Calculated properties

formula	symmetry	functional	calculated density [g cm⁻³]	energy above the convex hull of competing phases [meV/atom]	cohesive energy [eV per atom]
Tl2WSe4	Pnma	r2SCAN+rVV10	7.08	44	3.85